Pd8Ga (space group I4/mmm) by LDA (remark: doubtful: it includes the strain energy of another functional's geometry) -> E_f -0.21 eV atom⁻¹
cubic Sr2YFeO6 (space group Fm-3m, #225) by WC (remark: not the ground state) -> calculated E_g 0.19 eV